Computed values

Within DFT (PBEsol), Co2ILiO6 [R3] is found to have a volume of 10 Å^3/atom.